r2SCAN molecular dynamics gives the recoil ejection of H2O from the surface of GaN(0001), with OH on three in four of the top Ga atoms and H2O on the rest (kick along the outward normal to the group H2O as a whole, which has 1 O-Ga bond to the surface and whose O lies 0.52 Å below the highest atom, 1.05 nm² cell at 0 K, one trajectory after a recoil of 2.574 eV) (remark: may be off, as the trajectory didn't conserve energy well) a peak force opposing H₂O ejection of 1.83 eV/Å, a Δz of H₂O at F_max of 0.44 Å, an ejection angle from the surface normal as the H₂O clears the surface of 3 °, a lateral kinetic energy of H₂O as it clears the surface of 0.00 eV, a kinetic part of the H₂O rovibrational energy at escape of 0.03 eV and a slab kinetic energy as H₂O clears the surface of 0.23 eV.